Calculated properties

Q: What does harmonic transition-state theory on RPBE//rev-vdW-DF2 give for the dissociation of adsorbed Si2H6 into adsorbed SiH3SiH2 and H on F-precovered Mo(110) (10.7 F atoms per nm²) (in-plane cell area 1.12 nm²) (remark: the layer rearranges into a higher form than its reference, and a lower one may exist; an adsorbed state may be short-lived; it may split as it lands; the layer has a lower arrangement that the search missed; the reactant is unbound in this method, so this means little)?
A: The log10 of the forward rate constant in s⁻¹ (200 °C) is 10.6, the log10 of the forward rate constant in s⁻¹ (300 °C) is 10.8 and the log10 of the forward rate constant in s⁻¹ (400 °C) is 11.0.

Q: What does harmonic transition-state theory on rev-vdW-DF2 give for the reaction CH3CHCH2* → CH3CCH2* + H* on Ni-terminated δ-Ni2Si(100) (axes b < a < c) (remark: this method missed its lab check on barriers)?
A: The log10 of the forward rate constant in s⁻¹ (200 °C) is 3.6, the log10 of the forward rate constant in s⁻¹ (300 °C) is 5.1, the log10 of the forward rate constant in s⁻¹ (400 °C) is 6.3, the log10 of the backward rate constant in s⁻¹ (300 °C, per site at unit coverages) is 9.7 and the log10 of the reaction probability per collision from the gas (300 °C) is -0.4.

Task: estimate the harmonic transition-state theory on rev-vdW-DF2 result for the surface step CH3CH2OH* + Cl* → CH3CH2O* + HCl* on the (0001) face of ruthenium (remark: this method missed its lab check on barriers).
Answer: log10 of the forward rate constant in s⁻¹ (200 °C, per site at unit coverages) -3.8, log10 of the forward rate constant in s⁻¹ (300 °C, per site at unit coverages) -0.7, log10 of the forward rate constant in s⁻¹ (400 °C, per site at unit coverages) 1.5 and log10 of the backward rate constant in s⁻¹ (300 °C, per site at unit coverages) 8.4

Task: estimate the harmonic transition-state theory on optB88-vdW//rev-vdW-DF2 result for AlH3(N(CH3)3)* decomposition to AlH3* and N(CH3)3* on the aluminum-terminated (110) surface of Al3Ti (remark: the same calculation in rev-vdW-DF2 missed its lab check on barriers).
Answer: log10 of the forward rate constant in s⁻¹ (200 °C) 7.7, log10 of the forward rate constant in s⁻¹ (300 °C) 8.7, log10 of the forward rate constant in s⁻¹ (400 °C) 9.4, log10 of the backward rate constant in s⁻¹ (300 °C, per site at unit coverages) 7.0 and log10 of the reaction probability per collision from the gas (300 °C) 0.0

Task: estimate the harmonic transition-state theory on RPBE//rev-vdW-DF2 result for CH3C(CH)(CH3)NH2* → CH3C(C)(CH3)NH2* + H* on Ir(111).
Answer: log10 of the forward rate constant in s⁻¹ (200 °C) 8.7, log10 of the forward rate constant in s⁻¹ (300 °C) 9.5, log10 of the forward rate constant in s⁻¹ (400 °C) 10.1 and log10 of the backward rate constant in s⁻¹ (300 °C, per site at unit coverages) 7.4

Task: estimate the harmonic transition-state theory on rev-vdW-DF2 result for CH3NH2(ads) → CH3NH(ads) + H(ads) on CoSi(100) with mixed Co/Si termination (remark: this method missed its lab check on barriers).
Answer: log10 of the forward rate constant in s⁻¹ (200 °C) 2.2, log10 of the forward rate constant in s⁻¹ (300 °C) 4.0, log10 of the forward rate constant in s⁻¹ (400 °C) 5.3, log10 of the backward rate constant in s⁻¹ (300 °C, per site at unit coverages) 3.8 and log10 of the reaction probability per collision from the gas (300 °C) -0.9

Task: estimate the harmonic transition-state theory on RPBE//rev-vdW-DF2 result for CH3OH* dissociation into CH3* and OH* on the N/Ti-terminated TiN(100) surface.
Answer: log10 of the forward rate constant in s⁻¹ (200 °C) 3.1, log10 of the forward rate constant in s⁻¹ (300 °C) 5.1, log10 of the forward rate constant in s⁻¹ (400 °C) 6.5, log10 of the backward rate constant in s⁻¹ (300 °C, per site at unit coverages) -5.2 and log10 of the reaction probability per collision from the gas (300 °C) -10.5

Task: estimate the harmonic transition-state theory on optB88-vdW//rev-vdW-DF2 result for SiF2* → SiF* + F* on the Si-terminated NiSi2(111) surface (remark: the same calculation in rev-vdW-DF2 missed its lab check on barriers).
Answer: log10 of the forward rate constant in s⁻¹ (200 °C) 5.6, log10 of the forward rate constant in s⁻¹ (300 °C) 6.8, log10 of the forward rate constant in s⁻¹ (400 °C) 7.6, log10 of the backward rate constant in s⁻¹ (300 °C, per site at unit coverages) 6.3 and log10 of the reaction probability per collision from the gas (300 °C) 0.0

Q: What does harmonic transition-state theory on rev-vdW-DF2 give for conversion of the ring species cyclo[CH(O)CHCHCHCHCHCHCH]* to cyclo[CHCHCHCHCHCHCHCH]* with release of O* onto Cu(111) (remark: this method missed its lab check on barriers)?
A: The log10 of the forward rate constant in s⁻¹ (200 °C) is 9.8, the log10 of the forward rate constant in s⁻¹ (300 °C) is 10.5, the log10 of the forward rate constant in s⁻¹ (400 °C) is 10.9 and the log10 of the backward rate constant in s⁻¹ (300 °C, per site at unit coverages) is 4.4.

Q: What does harmonic transition-state theory on optB88-vdW//rev-vdW-DF2 give for the reaction MoO2(HCl)N* → MoO2N* + HCl* on Mo/N-terminated β-Mo2N(001) (remark: the same calculation in rev-vdW-DF2 missed its lab check on barriers; only an estimate, as no saddle converged; further bonds break past the saddle)?
A: The log10 of the forward rate constant in s⁻¹ (200 °C) is 12.1, the log10 of the forward rate constant in s⁻¹ (300 °C) is 12.2, the log10 of the forward rate constant in s⁻¹ (400 °C) is 12.2 and the log10 of the backward rate constant in s⁻¹ (300 °C, per site at unit coverages) is 10.7.

Q: What does harmonic transition-state theory on rev-vdW-DF2 give for the dissociation of adsorbed HCO into adsorbed CH and O on CHC-precovered Rh(111) (4.0 CHC per nm²) (in-plane cell area 1.01 nm²) (remark: this method missed its lab check on clean surfaces' barriers; the surface itself rearranges; the layer rearranges into a lower form than its reference; counts from the reactant's rearranged layer)?
A: The log10 of the forward rate constant in s⁻¹ (200 °C) is -4.1, the log10 of the forward rate constant in s⁻¹ (300 °C) is -1.1 and the log10 of the forward rate constant in s⁻¹ (400 °C) is 1.1.

Q: What does harmonic transition-state theory on optB88-vdW//rev-vdW-DF2 give for the reaction AlCpCl2* → AlCpCl* + Cl* on Al/Sc-terminated Al3Sc(111) (remark: the same calculation in rev-vdW-DF2 missed its lab check on barriers)?
A: The log10 of the forward rate constant in s⁻¹ (200 °C) is 11.3, the log10 of the forward rate constant in s⁻¹ (300 °C) is 11.5, the log10 of the forward rate constant in s⁻¹ (400 °C) is 11.7, the log10 of the backward rate constant in s⁻¹ (300 °C, per site at unit coverages) is 10.6 and the log10 of the reaction probability per collision from the gas (300 °C) is 0.0.

Task: estimate the harmonic transition-state theory on optB88-vdW//rev-vdW-DF2 result for Cl transfer from adsorbed MoOCl3 to the Mo/Si-terminated tetragonal MoSi2(110) surface to give MoOCl2* and Cl* (remark: the same calculation in rev-vdW-DF2 missed its lab check on barriers).
Answer: log10 of the forward rate constant in s⁻¹ (200 °C) 9.5, log10 of the forward rate constant in s⁻¹ (300 °C) 10.1, log10 of the forward rate constant in s⁻¹ (400 °C) 10.5, log10 of the backward rate constant in s⁻¹ (300 °C, per site at unit coverages) 10.2 and log10 of the reaction probability per collision from the gas (300 °C) 0.0

Q: What does harmonic transition-state theory on RPBE//rev-vdW-DF2 give for CH3CH(CH2)CH3 transfer from adsorbed CpAl(CH3CH(CH2)CH3)2 to the Al/Rh-terminated RhAl(110) surface to leave adsorbed CpAl(CH3CH(CH2)CH3)?
A: The log10 of the forward rate constant in s⁻¹ (200 °C) is 8.1, the log10 of the forward rate constant in s⁻¹ (300 °C) is 8.8, the log10 of the forward rate constant in s⁻¹ (400 °C) is 9.3, the log10 of the backward rate constant in s⁻¹ (300 °C, per site at unit coverages) is 5.0 and the log10 of the reaction probability per collision from the gas (300 °C) is -10.5.

Task: estimate the harmonic transition-state theory on rev-vdW-DF2 result for cyclo[CH(SiCl)CHCHCHCH]* -> (Cp)* + SiCl* on Si-terminated CoSi2(111) (remark: this method missed its lab check on barriers).
Answer: log10 of the forward rate constant in s⁻¹ (200 °C) 4.2, log10 of the forward rate constant in s⁻¹ (300 °C) 5.9, log10 of the forward rate constant in s⁻¹ (400 °C) 7.1 and log10 of the backward rate constant in s⁻¹ (300 °C, per site at unit coverages) 5.0

Task: estimate the harmonic transition-state theory on r2SCAN+rVV10//rev-vdW-DF2 result for the loss of one Cl ligand (Al(Me-amd)Cl2* → Al(Me-amd)Cl* + Cl*) on the Al/Co-terminated CoAl(110) slab (Me-amd: N,N'-dimethylacetamidinate) (remark: the same calculation in rev-vdW-DF2 missed its lab check on barriers; close to its periodic image, so may depend on the cell's size; the slab's lower magnetic state isn't used).
Answer: log10 of the forward rate constant in s⁻¹ (200 °C) 10.4, log10 of the forward rate constant in s⁻¹ (300 °C) 10.8, log10 of the forward rate constant in s⁻¹ (400 °C) 11.1, log10 of the backward rate constant in s⁻¹ (300 °C, per site at unit coverages) 6.9 and log10 of the reaction probability per collision from the gas (300 °C) 0.0

Task: estimate the harmonic transition-state theory on rev-vdW-DF2 result for dissociation of adsorbed CH3CH(CH3)OH into adsorbed CH3CH(CH3)O and an adsorbed H atom on Al-terminated γ-TiAl(110) (remark: this method missed its lab check on barriers).
Answer: log10 of the forward rate constant in s⁻¹ (200 °C) 10.6, log10 of the forward rate constant in s⁻¹ (300 °C) 11.0, log10 of the forward rate constant in s⁻¹ (400 °C) 11.3, log10 of the backward rate constant in s⁻¹ (300 °C, per site at unit coverages) -0.1 and log10 of the reaction probability per collision from the gas (300 °C) 0.0

Q: What does harmonic transition-state theory on RPBE//rev-vdW-DF2 give for the reaction TaCpN* → TaN* + (Cp)* on N-terminated ε-TaN(10-11)?
A: The log10 of the forward rate constant in s⁻¹ (200 °C) is -18.6, the log10 of the forward rate constant in s⁻¹ (300 °C) is -13.3, the log10 of the forward rate constant in s⁻¹ (400 °C) is -9.6 and the log10 of the backward rate constant in s⁻¹ (300 °C, per site at unit coverages) is -2.6.

Task: estimate the harmonic transition-state theory on RPBE//rev-vdW-DF2 result for CH3NHC* → CH3NC* + H* on Co(0001).
Answer: log10 of the forward rate constant in s⁻¹ (200 °C) -0.1, log10 of the forward rate constant in s⁻¹ (300 °C) 2.1, log10 of the forward rate constant in s⁻¹ (400 °C) 3.7 and log10 of the backward rate constant in s⁻¹ (300 °C, per site at unit coverages) 1.1

Q: What does harmonic transition-state theory on optB88-vdW//rev-vdW-DF2 give for SiH2F_ad → SiH2_ad + F_ad on PtSi (011) (Si-terminated, axes b < a < c) (remark: the same calculation in rev-vdW-DF2 missed its lab check on barriers)?
A: The log10 of the forward rate constant in s⁻¹ (200 °C) is 5.7, the log10 of the forward rate constant in s⁻¹ (300 °C) is 6.8, the log10 of the forward rate constant in s⁻¹ (400 °C) is 7.6 and the log10 of the backward rate constant in s⁻¹ (300 °C, per site at unit coverages) is 4.9.

Task: estimate the harmonic transition-state theory on optB88-vdW//rev-vdW-DF2 result for the reaction Ti(CH3)2* + H* → Ti(CH3)* + CH4* on Si-terminated C54-TiSi2(111) (remark: the same calculation in rev-vdW-DF2 missed its lab check on barriers; a lower path, on which other bonds change too, may exist).
Answer: log10 of the forward rate constant in s⁻¹ (200 °C, per site at unit coverages) 4.3, log10 of the forward rate constant in s⁻¹ (300 °C, per site at unit coverages) 5.9, log10 of the forward rate constant in s⁻¹ (400 °C, per site at unit coverages) 7.1 and log10 of the backward rate constant in s⁻¹ (300 °C, per site at unit coverages) -1.5

Q: What does harmonic transition-state theory on rev-vdW-DF2 give for the reaction Ir(Me-amd)* → Ir(CH3NC(CH2)NCH3)* + H* on Si-terminated IrSi(011) (axes b < a < c) (Me-amd: N,N'-dimethylacetamidinate) (remark: this method missed its lab check on barriers)?
A: The log10 of the forward rate constant in s⁻¹ (200 °C) is 0.7, the log10 of the forward rate constant in s⁻¹ (300 °C) is 2.7, the log10 of the forward rate constant in s⁻¹ (400 °C) is 4.2 and the log10 of the backward rate constant in s⁻¹ (300 °C, per site at unit coverages) is 4.6.

Task: estimate the harmonic transition-state theory on RPBE//rev-vdW-DF2 result for CH3NH* dissociation into CH3* and NH* on the Hf/N-terminated HfN(100) surface (remark: the program warned about an electronic state).
Answer: log10 of the forward rate constant in s⁻¹ (200 °C) -7.6, log10 of the forward rate constant in s⁻¹ (300 °C) -3.8, log10 of the forward rate constant in s⁻¹ (400 °C) -1.2 and log10 of the backward rate constant in s⁻¹ (300 °C, per site at unit coverages) -10.1

Q: What does harmonic transition-state theory on r2SCAN+rVV10//rev-vdW-DF2 give for MoBr4* + SiI3* -> MoBr3* + SiBrI3* on Si-terminated Mo3Si (110) (remark: the same calculation in rev-vdW-DF2 missed its lab check on barriers)?
A: The log10 of the forward rate constant in s⁻¹ (200 °C, per site at unit coverages) is 1.9, the log10 of the forward rate constant in s⁻¹ (300 °C, per site at unit coverages) is 3.8, the log10 of the forward rate constant in s⁻¹ (400 °C, per site at unit coverages) is 5.1 and the log10 of the backward rate constant in s⁻¹ (300 °C, per site at unit coverages) is 1.6.